Computed values

## Ru2O5 in C2/c
r2SCAN meta-GGA results
calculated band gap: 0.00 eV